Computed values

When Zn4ZrSrSb4 in P2/m ((001) in-plane biaxial strain of +1.5%) is calculated with DFT (PBEsol), the cell length a is 7.074 Å, the unit-cell edge length b is 4.553 Å, the lattice constant c is 7.553 Å, the crystal density is 6.333 g/cc, the average distance from each atom to its closest neighbor is 2.747 Å and the shortest center-to-vertex distance in the Sb coordination polyhedron is 2.638 Å.
We ran DFT (PBEsol) on SnPb4Se5 in I4/mmm ((001) in-plane biaxial strain of +1.6%) and found that its cell length a is 4.361 Å, its lattice constant c is 30.29 Å, its crystal density is 7.738 g/cc, its average distance from each atom to its closest neighbor is 3.010 Å, its shortest center-to-vertex distance in the Se coordination polyhedron is 2.971 Å and its maximum distance from Se to its first-shell neighbors is 3.084 Å.
When Ti2SrBaO6 in P4mm is calculated with DFT (PBEsol), the cell length a is 3.929 Å, the lattice constant c is 7.945 Å, the crystal density is 5.642 g/cc, the average distance from each atom to its closest neighbor is 2.078 Å, the shortest center-to-vertex distance in the O coordination polyhedron is 1.836 Å and the maximum distance from O to its first-shell neighbors is 2.049 Å.
When α-quartz-type BPO4 is calculated with r2SCAN meta-GGA, the cell length a is 4.475 Å, the lattice constant c is 9.941 Å, the crystal density is 3.057 g/cc and the average distance from each atom to its closest neighbor is 1.472 Å. Experiment gives BPO4 (P3121) a = 4.47, c = 9.926 Å (quartz type, single crystal, rotating crystal and Weissenberg) and a density of 3.069 g/cm³ (high-pressure trigonal, quartz form, X-ray density).